{"formula": "Zn3SiP2Se2", "sg": "P-4m2", "xc": "r2SCAN+rVV10", "enthalpy of formation [eV/atom]": -0.57}
{"formula": "Sm₂GeO₅", "sg": "No. 62", "xc": "Boltzmann equation in the hybrid HSE06", "κC/(κP + κC) at 300 K (phonon BTE, HSE06) [%]": 8.97, "lattice thermal conductivity anisotropy ratio κ_max/κ_min at 300 K (BTE, HSE06)": 1.91, "min. principal κL (300 K, BTE, HSE06) [W/mK]": 3.78, "average frequency-normalised phonon broadening at 300 K at the HSE06 level [%]": 3.0, "HSE06 lattice thermal conductivity κ_lat at 300 K, averaged over x, y and z [W/mK]": 5.23}
{"formula": "GaSiPSe", "sg": "No. 160", "xc": "r2SCAN+rVV10", "ρ_calc [g/cc]": 3.85, "signed distance to the hull of all other phases (positive above) [meV per atom]": 58, "E_coh per atom [eV/atom]": 3.91}
{"formula": "WRe₁₄Ru", "sg": "No. 187", "xc": "r²SCAN", "enthalpy of formation [eV/atom]": 0.01}
{"formula": "Pb₂TeSe", "sg": "No. 141", "xc": "r2SCAN+rVV10", "volume [Å³/atom]": 31.6}
{"formula": "V₆CoGa", "sg": "No. 123", "xc": "r²SCAN", "enthalpy of formation [eV/atom]": -0.12}
{"formula": "TiNb₄O₅", "sg": "No. 123", "case": "spin-orbit: if heavy", "xc": "r²SCAN", "ωln [meV]": 25.9, "clean-limit λL (r2SCAN, SOC-corrected where applicable) [nm]": 70, "clean-limit coherence length (r2SCAN, with any SOC correction) [nm]": 163, "relative spread of the superconducting gap over the Fermi surface (r2SCAN, with any SOC correction) [%]": 90, "r2SCAN λ⟨ω²⟩ with spin-orbit correction where applied [meV²]": 492}
{"formula": "NH₄In₄IBr₄", "sg": "No. 11", "xc": "r2SCAN+rVV10", "volume [Å³/atom]": 24.1}
{"formula": "HfOs2", "sg": "P63/mmc", "xc": "r²SCAN", "volume [Å³/atom]": 16.5}
{"formula": "NiCuAl₂", "sg": "No. 225", "xc": "r2SCAN+rVV10", "total magnetic moment per atom [μB per atom]": 0.00}
{"formula": "Bi₂MoO₆", "sg": "No. 41", "xc": "HSE", "theoretical smallest direct gap [eV]": 3.51, "ρ_calc [g/cc]": 7.85, "signed distance to the hull of all other phases (positive above) [meV per atom]": -4, "measured": "Bi2MoO6 (γ, Pca21): density = 8.25 g/cm³ (X-ray density, X-ray diffraction)"}
{"formula": "Sr₇LaV₄O₁₆", "sg": "No. 99", "xc": "r²SCAN", "remark": "the magnetic order is undecided", "largest local moment [Bohr magnetons]": 1.07, "volume magnetization μ0M [T]": 0.01, "absolute value of the spin polarization at EF [%]": 56, "min(E_non-FM) − EFM [meV per magnetic atom]": -1}
{"formula": "Cu11Zn3GeS15", "sg": "P31m", "xc": "r2SCAN, for the best-conducting or the mean polarisation", "remark": "above a zero of ε1 at 1.21 eV that is too damped to count", "lowest plasmon excitation energy (polarization-averaged or polarized along the best-conducting direction) [eV]": 18.98}
{"formula": "AlTi₇N₈", "sg": "No. 123", "xc": "r²SCAN", "lowest plasma energy Ep over electric-field directions [eV]": 2.52, "plasma frequency anisotropy ωp,mid/ωp,max along the principal axes": 1, "integrated solar absorptance A_sol of an optically flat surface [%]": 27, "daylight transmittance at a film thickness of 10 nm [%]": 73, "quasi-static Q_LSPR (−ε1/ε2) at 800 nm": 5.36, "reflectivity R(λ = 800 nm) [%]": 93}
{"formula": "Si₅N₆", "sg": "No. 11", "xc": "r²SCAN", "ρ_calc [g/cc]": 2.54, "E_coh per atom [eV/atom]": 5.74}
{"formula": "TmTa₅B₁₂", "sg": "No. 47", "xc": "anisotropic Eliashberg theory in PBEsol", "superconducting transition temperature from anisotropic Eliashberg theory [K]": 4.1}